DFT results

At the r2SCAN+rVV10//rev-vdW-DF2 level, Hf(cyclo[CCHCHCHCH])CpCl2 adsorbed on Hf/N-terminated HfN(100) (remark: the same calculation in rev-vdW-DF2 missed its lab check) shows a formation energy relative to Hf(s), CH$_4$(g), HCl(g) and H$_2$(g) of 4.04 eV. At the RPBE//r2SCAN+rVV10 level, the reaction O-Sb(NMe2)2* + H2O → O-Sb(NMe2)(OH)* + HNMe2 (co-reactant's ligand exchange; following O-H* + Sb(NMe2)3 → O-Sb(NMe2)2* + HNMe2; the grafted Sb is bonded to one O of the surface) on α-cristobalite SiO$_2$(101) terminated by 4.9 non-geminal single silanol groups per nm² (1.63 nm² simulation cell) (remark: not checked against measurements) shows an E$_{ads}$ of the unreacted molecule (negative = bound) of -0.27 eV. According to harmonic transition-state theory on r2SCAN+rVV10//rev-vdW-DF2, the surface step H$_2$O* + Cl* → HCl* + OH* on an Ir(111) slab carrying 7.8 preadsorbed Cl atoms per nm² (periodic surface cell of 1.03 square nanometres) (remark: the same calculation in rev-vdW-DF2 missed its lab check on clean surfaces' barriers; the layer rearranges into a higher form than its reference, and a lower one may exist; the barrier may be too high, as the path starts above the reactants' lowest state; the search may have missed a lower arrangement of the layer) has a log10(k$_f$/s⁻¹) at 200 °C, per site at unit coverages of -0.7, a log10(k$_f$/s⁻¹) at 300 °C, per site at unit coverages of 1.8, a log10(k$_f$/s⁻¹) at 400 °C, per site at unit coverages of 3.6 and a log10 of the reverse rate coefficient in s⁻¹ per surface site at 300 °C, for unit coverages of the reacting species of 10.9. According to r2SCAN molecular dynamics, one impact of a neutral 25 eV Ne atom on clean (110) surface of molybdenum (normal impact on a slab at 0 K, aimed 0.1 Å away from the topmost Mo, with a top Mo atom 0.10 Å off the incident axis and another Mo, 2.1 Å deep, 1.47 Å off it, signed depth from the topmost host atom, negative outward) (remark: one trajectory, not a mean) has an E$_{kin}$ of the projectile at 28.7 fs of 11.84 eV, an E$_{kin}$ of the projectile at 34.7 fs of 12.18 eV and an E$_{kin}$ of the projectile at 40.8 fs of 12.22 eV. At the DFT (r2SCAN) level, substitutional Se adjacent to an O interstitial in Si-I (global-minimum configuration found for each charge state) shows a relaxation volume in charge state +2 with the Fermi level at the valence band maximum of 17.1 Å3, a charge-state +2 relaxation volume, Fermi level pinned to the conduction band edge of 11.5 Å3, a lower bound over defect orientations of the formation energy change per unit tensile biaxial strain in the (001) plane, charge +2, Fermi level at VBM of -134 meV/%, a maximum dE_f/dε over defect orientations for biaxial tensile strain in the (001) plane, q = +2, E$_F$ at the VBM of -126 meV/%, a lowest slope of formation energy vs. tensile strain among defect orientations, uniaxial stress along [110], charge +2, Fermi level at the valence band maximum of -116 meV/% and a formation energy change per unit tensile strain under [110] uniaxial stress, highest value over orientations, q = +2, E$_F$ at the valence band maximum of -10 meV/%. According to r2SCAN on r2SCAN+rVV10 geometries, the reaction Se-Se + CH3OH → Se-OCH3 + H-Se of one molecule with one Se-Se bond in non-crystalline GeSe$_2$ (representative site, Se–Se bond 2.35 Å, attacked Se bound to 1 Se and 1 Ge, leaving Se bound to 1 Se and 1 Ge at 100° to the bond) (remark: the same calculation in r2SCAN+rVV10 missed its lab check on reaction energies; a learned potential made the glass) has a product-state energy with the free molecule plus empty glass as the zero of energy (negative = more stable) of 1.46 eV. At the DFT (r2SCAN) level, Ag substituting for Hf at the I2 intrinsic stacking fault on (0001) in Hf [P6$_3$/mmc] shows a d$_{min}$(Ag–X) at the site nearest the fault plane, X = any neighboring atom of 3.143 Å, a shortest bond length of Ag in the bulk-like region away from the fault of 3.109 Å and a defect relaxation volume away from the fault, in the bulk-like region of -5.6 Å3. According to rev-vdW-DF2 + harmonic transition-state theory, B out-diffusion at the ferromagnetic Ni(111) surface (2.1 B/nm², most stable site at 2.15–4.3 Å depth → most stable site at depth ≤ 2.15 Å) (remark: not checked against measurements) has a lg(k/s⁻¹) at 200 °C of -1.8, a lg(k/s⁻¹) at 300 °C of 0.8 and a lg(k/s⁻¹) at 400 °C of 2.7. According to DFT (r2SCAN), Hf on Zr's site next to N on O's site in monoclinic ZrO2 [P21/c] (charge -1, on the O site with 4 Zr at 2.15 to 2.27 Å) has an O Bader charge averaged over 2 atoms located 2.2 Å from the center of the defect of -1.36 e, a net Bader charge of one oxygen atom located 2.3 Å from the centre of the defect of -1.30 e, a net Bader charge of one oxygen atom located 2.4 Å from the centre of the defect of -1.30 e, a Zr Bader charge averaged over 2 atoms located 2.6 Å from the center of the defect of 2.60 e, an O QTAIM charge (single atom, 3.0 Å from the defect centre, lower-valued of 2 site types there) of -1.36 e and a partial charge q from Bader analysis of one O atom 3.0 Å away from the defect center, the higher in signed value of 2 types there of -1.30 e. At the rev-vdW-DF2 level, atomic N on the Cu(100) surface (the most weakly bound atom of an adsorbed layer of 5.1 N atoms/nm² (3 per cell), with the others left on the surface, most stable site) (remark: metastable, as a structure with two adatoms bonded lies lower) shows a lowest of three vibrational eigenfrequencies with only the N atom free to move of 212 cm^-1, a N vibrational frequency (second highest of three modes, frozen lattice) of 514 cm^-1 and a highest of the three vibrational frequencies of N (host atoms fixed) of 754 cm^-1. According to r2SCAN+rVV10, the reaction MoCl5 → MoCl4* + Cl* (dissociative adsorption) on bare Ag(111) (1.15 nm² cell) (remark: not checked against measurements) has an E$_{ads}$ of the unreacted molecule (negative = bound) of -3.13 eV and an overall reaction energy, from the separated reactants to the product of -3.27 eV. At the r2SCAN+rVV10 level, zinc-blende-type AlN alloyed with Li and Hf at cation fractions of 4.17% and 8.33%, respectively (0 GPa, Al$_{42}$Hf$_4$Li$_2$N$_{48}$ quasirandom supercell, single configuration) shows a V/N$_{cation}$ of 21.62 Å3. According to r2SCAN+rVV10, the reaction SiH2Br2(g) → SiH2Br* + Br* (dissociative adsorption) at the two atoms of one dimer (bare Ge and bare Ge) on otherwise H-passivated Ge(001)-2×1 surface (2.56 nm² simulation cell) has a R(Si-Ge) in the transition-state geometry, new bond of 2.83 Å, a R(Br-Ge) in the transition-state geometry, new bond of 2.62 Å, a TS bond length of the Si–Br bond that is cleaved of 2.36 Å and a lower bound on the imaginary mode frequency at the first-order saddle point of 46 cm^-1. At the HSE06-D3(BJ)//r2SCAN+rVV10 level, the reaction Zr* + 4 F* + 3 HI(g) → Zr vacancy + ZrFI3(g) + 3 HF(g) at a top Zr atom (originally bonded to 6 F) on beta-ZrF$_4$ ($\bar{1}$11) (in-plane supercell area: 1.80 nm2) (remark: r2SCAN+rVV10 missed its lab check on which materials etch) shows an overall energy of reaction per atom etched of 3.03 eV. At the r2SCAN+rVV10//rev-vdW-DF2 level, the reaction O3* → O2* + O* on Ru(10-15) precovered with 2.2 tmm per nm² (1.35 nm² cell, tmm: trimethylenemethane) (remark: the same calculation in rev-vdW-DF2 missed its lab check on clean surfaces' barriers; the layer has a lower arrangement that the search missed; the layer rearranges into a higher form than its reference, and a lower one may exist; the search may have missed a lower arrangement of the layer; the barrier may be far too high, as the top wasn't joined to the reactant; any barrier to entering the layer is left out; no saddle, as the path falls straight to the products; further bonds break past the saddle) shows an E$_a$,app along the proposed path (gas-phase reactant as reference) of -4.01 eV. At the DFT (r2SCAN) level, a Ga dangling bond (backed by three As) with added Cl near the interface of Al2O3 on In0.5Ga0.5As(110) (1.1 Å into the In0.5Ga0.5As from interface 1, the upper (110) face of In0.5Ga0.5As against Al2O3) (remark: one site in one model; the site was built around H, so may be tight; a lower structure may be missing; the passivant also bonds to other atoms; not checked against measurements) shows a chlorine binding energy (positive when bound, relative to the free atom) for a charge-conserving reaction at q = 0 of 3.83 eV, an energy cost of removing the bound Cl as a free atom with the Fermi energy at the valence band edge E$_v$ of In$_{0.5}$Ga$_{0.5}$As of 3.10 eV, an E$_{bind}$(Cl) (isolated-atom reference, exothermic positive, E$_F$ at midgap of In$_{0.5}$Ga$_{0.5}$As) of 3.20 eV and a binding energy with respect to free atomic chlorine for a Fermi level at the In$_{0.5}$Ga$_{0.5}$As conduction-band edge (positive means favourable) of 3.30 eV. According to HISS, a vacancy of B in BN [F-43m] (net spin 2 μB at charge +1 and 3 μB at charge 0, in a metastable form at charge +1) (remark: may be a broken-symmetry spin state; such values missed their lab check) has a vertical photoluminescence energy for electron capture at charge +1 of 5.49 eV, a vertical defect-to-conduction-band transition energy, initial charge 0 of 6.30 eV, a vertical luminescence energy for valence-band hole capture, initial defect charge 0 of 0.35 eV and a vertical optical ionization energy, hole to the valence band, initial charge state +1 of 1.16 eV. According to hybrid DFT (HSE06), N on the O site adjacent to the In vacancy in InGaZnO$_4$ [P2/m] (Ga and Zn ordered in rows, charge +1, spin 1/2, on the In site with 6 O at a mean 2.19 Å and the O site with 1 Ga and 3 In at a mean 2.15 Å, about C1 symmetry, nucleus: In with 6 O at 2.08 to 2.44 Å, 3.32 Å from the atom with the most spin) (remark: the isotropic part lacks core polarization) has an A(¹¹⁵In) principal value (smallest in magnitude) of 82.4 MHz, an intermediate-magnitude principal value of the ¹¹⁵In hyperfine tensor of 83.0 MHz and a ¹¹⁵In hyperfine A-tensor eigenvalue with the largest absolute value of 100 MHz. According to LAK on r2SCAN geometries, an O atom (bonded to 2 In, 1 Ga and 1 Zn; to 1 In, 1 Ga and 1 Zn without the defect; 2.62 Å from the defect) at interstitial H (charge -1; as H on metal; nearest metals In at 1.9 Å, In at 2.0 Å, Ga at 3.0 Å, Ga at 3.2 Å and In at 3.4 Å) in amorphous In-Ga-Zn oxide (In:Ga:Zn = 2:3:1) (remark: such values missed their lab check; a learned potential made the glass; the structure isn't a minimum in HSE06; usually not the lowest form at this charge) has a nuclear quadrupole coupling constant C_Q of ¹⁷O of 2.94 MHz. At the optB86b-vdW on r2SCAN geometries level, interstitial Ge in NbB2 [P6/mmm] (remark: not checked against measurements; it pushes an atom of B off its site) shows a solution energy of Ge relative to bulk Ge of 9.19 eV. According to rev-vdW-DF2, the band of the antisymmetric C-F stretch of CF bonded to C and two F (the lower in wavenumber of 2 such; one mode per cell) at the reacting site after the step OH* + CF3COOH → O2CCF3* + H2O on hydroxylated m-HfO$_2$($\bar{1}$11) surface (OH coverage: 2.3 nm⁻² terminal, 2.3 nm⁻² bridging) (slab model with a cell area of 1.3 nm²) (remark: such values missed their lab check in r2SCAN+rVV10; the product may have lower forms) has a harmonic normal-mode frequency of 1078 cm^-1. According to r2SCAN+rVV10, a cluster of 6 manganese atoms on a bare (10$\bar{1}$0)-oriented wurtzite ZnO substrate (non-reacted adsorption configuration) (remark: this method missed its lab check; a larger cell may hold a lower, longer shape; the flat form isn't level) has an energy of the heaped or upright form relative to the flat-lying form of -0.02 eV. At the rev-vdW-DF2 level, an antiparallel bilayer of MgI2 sliding from AbC AcB to AbC BaC stacking (sites lettered from the bottom, anions in capitals) (remark: the same calculation in r2SCAN+rVV10 missed its lab check; sensitive to the choice of valence shells) shows a shear domain-wall width w from the Frenkel-Kontorova (FK) model of 3.24 nm. At the DD-RSH-CAM level, Pt on Ga's site in GaAlSb2 [P-4m2] (an ordered alloy) shows a d$_{NN}$(Pt–Sb) at q = -2 of 2.57 Å and a Δr(Pt) from the lattice site, q = -2 of 0.07 Å. At the hybrid DFT (HSE06) level, Mg on Al's site next to a vacancy of O in theta-Al2O3 [C2/m] (charge 0, spin 1/2, on the O site with 3 Al at a mean 1.83 Å and the Al site with 6 O at a mean 1.93 Å, about C1 symmetry) (remark: this charge is never the stable one) shows a N↑ − N↓ summed over all Al atoms of 0.59 electrons, a N↑ − N↓ summed over all Mg atoms of 0.11 electrons and a N↑ − N↓ summed over all O atoms of 0.29 electrons. At the r2SCAN on HSE06 geometries level, Sb on Sn's site next to Zn on Sn's site in rutile SnO2 [P42/mnm] (charge 0, spin 1/2, about Cs symmetry, nucleus: Sn with 6 O at 2.02 to 2.10 Å, 4.8 Å from the atom with the most spin, mean of 2 alike) (remark: the isotropic part lacks core polarization) shows an isotropic ¹¹⁹Sn hyperfine coupling constant A$_{iso}$ of 28.6 MHz and an anisotropic part (A∥ − a)/2 of the ¹¹⁹Sn hyperfine interaction of -0.66 MHz. At the optB88-vdW//rev-vdW-DF2 level, POF$_3$(ads) → PF$_2$O(ads) + F(ads) on the Pt(111) surface (remark: the same calculation in rev-vdW-DF2 missed its lab check; the saddle is mainly another motion than the bond's breaking) shows an activation energy from the adsorbed reactant of 0.74 eV and an E$_a$,app (from the gas-phase reactant) of 0.36 eV. At the DFT (PBEsol) level, the (40$\bar{4}$3) face of Co [P6$_3$/mmc] (non-reconstructed, misoriented from (10$\bar{1}$1), terraces capped by a narrowly spaced plane pair, second most energetically favorable edge termination at the PBEsol level, its lowest-coordination site being Co with 6 nearest neighbors) (remark: not checked against measurements) shows a vacuum work function of 4.76 eV. In the lab, Co (phase not stated) shows a work function of 5 eV (clean surface in vacuum). At the harmonic transition-state theory on RPBE//rev-vdW-DF2 level, the reaction AlH2(N(CH3)3)* → AlH2* + N(CH3)3* on Al/Cu-terminated η2-CuAl(001) (axes b < c < a) shows a lg(k$_{fwd}$/s⁻¹) at 200 °C of 6.9, a lg(k$_{fwd}$/s⁻¹) at 300 °C of 8.2, a lg(k$_{fwd}$/s⁻¹) at 400 °C of 9.0 and a log10 of the reverse rate coefficient in s⁻¹ per surface site at 300 °C, for unit coverages of the reacting species of 9.1. According to PBEsol ΔSCF on r2SCAN+rVV10 geometries, an N atom (in C4H12NSi; bonded to 2 C and Si, and to Ga of the surface) of reacted SiMe2(NMe2)2 (split into C4H12NSi (on Ga and O) and C2H6N (on Ga)) on bare β-Ga$_2$O$_3$ (010) surface (adsorbed at a surface density of 0.73 × 10¹⁴ per cm²) (remark: not checked against measurements; the surface is metastable, as it has a lower form; other products may be lower) has a ΔBE(N 1s) relative to N bonded to 2 C and 1 Si in Me2Si(NMe2)2(g) of 1.70 eV. At the HSE06 on r2SCAN geometries level, a Zn atom (neighbours O at 1.95, 1.96 and 2.03 Å; H at 1.60 Å; nearest metal Zn at 2.69 Å; 1.6 Å from the defect) at interstitial H (charge -1; as H on metal; nearest metals Zn at 1.6 Å, In at 1.8 Å, Zn at 2.4 Å, Zn at 2.9 Å and Zn at 3.1 Å) in amorphous In-Zn-O with In:Zn = 1:2 (remark: such values missed their lab check; a learned potential made the glass; usually not the lowest form at this charge) shows a ⁶⁷Zn NQCC (C_Q) of -15.1 MHz and an asymmetry parameter of the nuclear quadrupole interaction of 0.46. At the LAK on r2SCAN geometries level, an O atom (bonded to 3 Ga; 2.79 Å from the defect) at an O vacancy (charge +2; the missing O was bonded to 2 Ga; nearest metals Ga at 2.7 Å, Ga at 2.7 Å, Ga at 2.9 Å, Ga at 2.9 Å and Ga at 3.4 Å) in amorphous In-Ga oxide (In:Ga = 1:5) (remark: such values missed their lab check; a learned potential made the glass; includes a lasting rearrangement of the glass) shows a nuclear quadrupole coupling constant C_Q of ¹⁷O of 5.45 MHz.